Task: estimate the r2SCAN+rVV10 result for Li<sub>2</sub>Zn<sub>2</sub>W<sub>2</sub>O<sub>9</sub> (P-3c1, trigonal).
Answer: magnetic moment per atom 0.0 Bohr magnetons per atom

Q: What does r²SCAN give for La2B3C2 (Cmmm)?
A: The magnetic moment per atom is 0.0 Bohr magnetons per atom.

Task: estimate the HSEsol result for ordered CdSe<sub>0.5</sub>S<sub>0.5</sub> (P3m1, trigonal).
Answer: magnetic moment per atom 0.0 Bohr magnetons per atom

Q: What does r2SCAN+rVV10 give for ZnTe (zinc telluride)?
A: The magnetic moment per atom is 0.0 Bohr magnetons per atom.

Q: What does HSE06 give for Sr<sub>3</sub>GeBr<sub>2</sub> (C2/m, monoclinic)?
A: The magnetic moment per atom is 0.0 Bohr magnetons per atom.

Q: What does r²SCAN give for La<sub>3</sub>Pt<sub>4</sub>In<sub>7</sub> (C2/m, monoclinic)?
A: The magnetic moment per atom is 0.0 Bohr magnetons per atom.

Task: estimate the r²SCAN result for Sc<sub>5</sub>Ni<sub>2</sub>Bi (I4/mcm, tetragonal) (remark: the magnetic order is undecided).
Answer: magnetic moment per atom 0.1 Bohr magnetons per atom

Q: What does r²SCAN give for Pt<sub>8</sub>In<sub>2</sub>As (P4/mmm, tetragonal)?
A: The magnetic moment per atom is 0.0 Bohr magnetons per atom.

Task: estimate the r²SCAN result for Nb<sub>2</sub>O<sub>2</sub>(S<sub>2</sub>O<sub>5</sub>)(SO<sub>3</sub>)<sub>2</sub> (Pc, monoclinic).
Answer: magnetic moment per atom 0.0 Bohr magnetons per atom

Task: estimate the GGA-PBEsol result for Hf<sub>2</sub>Pd<sub>2</sub>In (P4/mbm, tetragonal).
Answer: magnetic moment per atom 0.0 Bohr magnetons per atom

Q: What does r²SCAN give for Li<sub>13</sub>Ag<sub>3</sub> (Pm-3m, cubic)?
A: The magnetic moment per atom is 0.0 Bohr magnetons per atom.

Task: estimate the r²SCAN result for Na<sub>2</sub>Se<sub>2</sub> (sodium diselenide) (P6<sub>3</sub>/mmc, hexagonal).
Answer: magnetic moment per atom 0.0 Bohr magnetons per atom

Q: What does r²SCAN give for ScZr<sub>4</sub>N<sub>4</sub> (I4/m, tetragonal)?
A: The magnetic moment per atom is 0.0 Bohr magnetons per atom.

Task: estimate the r2SCAN+rVV10 result for Mg<sub>2</sub>CdTe<sub>3</sub> (Imm2, orthorhombic).
Answer: magnetic moment per atom 0.0 Bohr magnetons per atom

Task: estimate the r2SCAN+rVV10 result for Sb<sub>4</sub>TeS<sub>2</sub> (R-3m, rhombohedral).
Answer: magnetic moment per atom 0.0 Bohr magnetons per atom

Q: What does r2SCAN+rVV10 give for CuIn<sub>2</sub>AsTe<sub>2</sub> (Cm, monoclinic)?
A: The magnetic moment per atom is 0.0 Bohr magnetons per atom.

Task: estimate the HSE06+D3 result for Pr<sub>2</sub>CF<sub>2</sub> (P-3m1, trigonal) (remark: 4f moments left out).
Answer: magnetic moment per atom 0.0 Bohr magnetons per atom

Task: estimate the optB86b-vdW result for TeI<sub>3</sub>Cl (Pmn2<sub>1</sub>, orthorhombic).
Answer: magnetic moment per atom 0.0 Bohr magnetons per atom

Task: estimate the r2SCAN+D4 result for Ga4TeSe3 (P63mc).
Answer: magnetic moment per atom 0.0 Bohr magnetons per atom

Task: estimate the r²SCAN result for Pr<sub>2</sub>PdAs<sub>2</sub> (P6<sub>3</sub>/mmc, hexagonal) (remark: 4f moments left out).
Answer: magnetic moment per atom 0.0 Bohr magnetons per atom

Task: estimate the r²SCAN result for BaSn<sub>3</sub>O<sub>4</sub> (R3m, rhombohedral).
Answer: magnetic moment per atom 0.0 Bohr magnetons per atom

Q: What does r²SCAN give for KSmMo<sub>2</sub>O<sub>8</sub> (I-4, tetragonal) (remark: 4f moments left out)?
A: The magnetic moment per atom is 0.0 Bohr magnetons per atom.

Task: estimate the r2SCAN+rVV10 result for K<sub>4</sub>Na<sub>2</sub>TeO<sub>6</sub> (P2<sub>1</sub>/c, monoclinic).
Answer: magnetic moment per atom 0.0 Bohr magnetons per atom

Task: estimate the r²SCAN result for Hf<sub>3</sub>ZrBN<sub>3</sub> (R3m, rhombohedral).
Answer: magnetic moment per atom 0.0 Bohr magnetons per atom